Calculated properties

Crystal & System & Theory & Remark & ΔE = E_final − E_initial [eV] \\
\hline
silicon dangling bond back-bonded to three silicon atoms near the interface of HfO2 with Si(001) & 0.6 Å into the Si from interface 1, the upper (001) face of Si against HfO2, total charge 0, reaction: Si-H + H′2 → Si-H′ + HH′ & HISS & one path at one site in one model; an end point may not be fully relaxed; the same calculation in HSE06 missed its lab check & 0.11 \\